compound & functional & separation work [J m-2] & minimum interfacial distance [Å] & dipole potential step across the interface [eV] \\
\hline
CuPN2(101) covered by B4C(010) & r²SCAN+rVV10 & 3.66 & 1.43 & -0.25 \\